Computed values

At the ωB97X-D3(BJ) level, the gas-phase protolysis Ga(CH3)(NH2)2 + NH3 → Ga(NH2)3 + CH4 shows a new Ga–N bond length in the first product of 1.82 Å, a Mayer bond index for the Ga-N bond formed in the first product of 1.15, a Ga Hirshfeld charge (first product) of 0.57 e, a length of the newly formed H–C bond in the second product of 1.10 Å and a Mayer bond order (MBO) of the newly formed H–C bond in the second product of 1.00.